1. CaHBO3 [P21]: DFT (r2SCAN) formation energy -2.57 eV/atom
2. LiCuS [C2/c]: hybrid DFT (HSE06) formation energy -0.88 eV/atom
3. RbFe2Pd2As2 [C2/m]: DFT (r2SCAN) formation energy -0.33 eV/atom
4. SrAcMnFeO6 [F-43m]: DFT (r2SCAN) formation energy -2.73 eV/atom